First-principles data

monoclinic HfO2 (P21/c), zirconium replacing hafnium paired with lanthanum replacing hafnium (ZrHf–LaHf), charge +2, spin 3/2, about C1 symmetry, nucleus: O with 3 Hf at 2.13 to 2.28 Å and 1 O at 2.37 Å, with the most spin | HSE06 | Np↑ − Np↓ in the atom's PAW sphere: 0.650 electrons